Within r2SCAN+rVV10, a disordered solid solution of Te0.148Zr0.852Se2 in P-3m1, #164 is found to have an average Zr–Se nearest-neighbor distance of 2.70 Å and an average Te–Se nearest-neighbor distance of 2.77 Å.
A disordered solid solution of Y0.75Al0.25B2 in P6/mmm, #191 was studied in DFT (r2SCAN), where its average Al–B nearest-neighbor distance equals 2.75 Å and its average Y–B nearest-neighbor distance equals 2.69 Å.
Within DFT (r2SCAN), a disordered solid solution of Sc0.25In0.75TaO4 in P2/c, #13 is found to have an average In–O nearest-neighbor distance of 2.17 Å and an average Sc–O nearest-neighbor distance of 2.13 Å.
A disordered solid solution of La0.5Fe0.5Pd3 in Pm-3m, #221 was studied in DFT (r2SCAN), where its average Fe–Pd nearest-neighbor distance equals 2.78 Å and its average La–Pd nearest-neighbor distance equals 2.94 Å.